Calculated properties

Compound & Symmetry & System & Functional & Remark & Substitution energy E$_{sub}$ [eV] \\
\hline
SrMgZn$_2$F$_8$ & Cmmm & $\mathrm{Al_{Zn}}$ center, 1 in 8 & LDA & doubtful: it includes the strain energy of another functional's geometry & -2.39 \\
Hf$_3$Pd$_4$Bi$_2$Sb$_2$ & Fmm2 & $\mathrm{Ta_{Hf}}$ center (site 2 of 2), 1 in 9 & r2SCAN & - & 2.36 \\